Simulation summary

formula  space group  theory  m_e* [mₑ]
NiLi₅OF₅  No. 123  r2SCAN+U  24.00